First-principles data

I4/mmm MoSi2(001) on I4/mmm ZrAl3(001) by r2SCAN+rVV10 → separation work 3.15 J m⁻², closest atomic contact across the interface 2.50 Å, contact potential V$_c$ 0.363 eV